DFT-PBEsol predicts that magnesium zinc oxide (Mg5ZnO6) [P31m, no. 157] (under an applied pressure of 10 GPa) has a relative volume change of -12.16 %.

DFT (r2SCAN) gives Sn2Ge2Se3Te [P4/mmm, no. 123] (under an applied pressure of 1 GPa) a relative volume change of -1.781 %.

rev-vdW-DF2 gives tungsten rhenium telluride (WReTe4) [P-6m2, no. 187] (under an applied pressure of 4.5 GPa) a relative volume change of -9.442 %.

DFT-PBEsol predicts that strontium cerium tungsten sulfide (Sr2CeWS6) [P4/mmm, no. 123] (under an applied pressure of 4 GPa) has a relative volume change of -4.882 %.

DFT-PBE gives niobium selenide (Nb2Se5) [I4/mmm, no. 139] (under an applied pressure of 3 GPa) a relative volume change of -7.663 %.

DFT-PBEsol predicts that Ba2TiPbO6 [P4/mmm] (at 4 GPa) has a relative volume change of -2.604 %.

DFT-PBE predicts that TaRuN2 [P-6] (at 3 GPa) has a relative volume change of -1.000 %.

DFT-PBE predicts that lutetium orthotantalate [P-4m2, no. 115] (under an applied pressure of 20 GPa) has a relative volume change of -8.876 %.